Simulation summary

tetragonal platinum silver telluride (Pt4AgTe8) (I-4m2) was studied in HSE, where its density of states within about 0.4 eV of the Fermi level equals 0.326 states/eV per atom.

Within GGA-PBEsol, a neutral manganese-on-hafnium antisite (Mn_Hf) in rhombohedral intermetallic Hf2Mn3Fe (R-3m) (24-atom host supercell) (remark: doubtful: the average over energy may be far from the value at the Fermi level itself, and can even change the other way) is found to have a density of states within about 0.4 eV of the Fermi level of 1.122 states/eV per atom.

Within r²SCAN, 1T-TaS2 is found to have a density of states within about 0.4 eV of the Fermi level of 0.455 states/eV per atom.

monoclinic lutetium copper oxide (Lu2Cu2O5) (C2/m) was studied in r²SCAN, where its density of states within about 0.4 eV of the Fermi level equals 0.229 states/eV per atom.